DFT results

formula & space group & system & functional & remark & result & observed \\
\hline
NiTiO₂Br₂ & Pmm2 & nanosheet, 1 monolayer & rev-vdW-DF2 & - & highest spin moment of any atom 1.421 μB & - \\
NiSi₂ & Fm3̄m & (111) surface plane, film thickness 9.4 Å & PET-OMat-S (machine-learned potential) & - & γ_surf 1.12 J/m2 & - \\
GaAl₃Sb₂As₂ & Amm2 & neutral arsenic-on-aluminum antisite (As(Al)) (site 2 of 2), 32-atom supercell, elemental reference states & DFT (PBE) & doubtful: it includes the strain energy of another functional's geometry & defect formation energy 1.81 eV & - \\
YSc₄N₅ & C2/m & (100) surface plane, film thickness 14.1 Å & PET-OMat-S (machine-learned potential) & - & γ_surf 2.68 J/m2 & - \\
RbMnTe₂ & I4̄m2 & (100) surface plane, film thickness 6.5 Å & DFT (PBEsol) & - & average nearest-neighbor distance ⟨dNN⟩ 2.813 Å; film thickness measured between the outermost atomic centers 4.894 Å; separation of the closest pair of atoms 2.416 Å & - \\
ZrTiSi4 & Amm2 & (010) surface, 7.2 Å film & SevenNet-l3i5 (machine-learned potential) & - & γ_surf 1.95 J/m2 & - \\
thenardite-type Ag₂SO₄ & - & (001) surface plane, film thickness 9.2 Å & DFT-LDA & - & IP 6.65 eV & - \\
fluorite-type Al₂Cu & Fm3̄m & (110) surface plane, film thickness 6.1 Å & PBE+D4 & doubtful & mean density of states in a window of roughly ±0.2 eV centred on EF 0.414 states/eV per atom & - \\
FeB-type HfSi & Pnma & (100) surface, 13.6 Å film & DFT (PBEsol) & doubtful: the k-mesh, or the interpolation on it, may be too coarse & mean density of states in a window of roughly ±0.2 eV centred on EF 0.472 states/eV per atom & - \\
CsCrP2Te7 & C2 & - & HSEsol & - & computed electronic band gap 0.78 eV & - \\
B5N2P2As & Cm & neutral As vacancy, 40-atom cell, from the pure elements & PET-OMat-S (machine-learned potential) & - & defect formation energy 2.39 eV & - \\
RbScO₂ & P6₃/mmc & (0001) biaxial strain, ε∥ = -4.5% & DFT (PBE) & - & lattice constant a 3.137 Å; c 13.05 Å & unstrained RbScO2 (β, P63/mmc): a = 3.25, c = 12.79 Å (X-ray diffraction) \\
GeSiO4 & P-421m & (100) surface, 6.5 Å film & DFT (PBE) & - & electron affinity (EA) 5.53 eV & - \\
Nb₃Ga₂ & P4/mbm & substitutional tantalum on the niobium site (Ta(Nb)) (4-fold site), site fraction 1/18 & DFT-LDA & - & mean density of states in a window of roughly ±0.4 eV centred on EF 0.428 states/eV per atom & - \\
In₂SeS & P3m1 & - & PET-OMat-S+D3(BJ) (machine-learned potential) & - & elastic modulus C44 10.11 GPa & - \\
AlBAs$_2$ & R3m & Zn replacing B, site fraction 1/7 & PET-OMAD-S (machine-learned potential) & - & energy of substitution -1.15 eV & - \\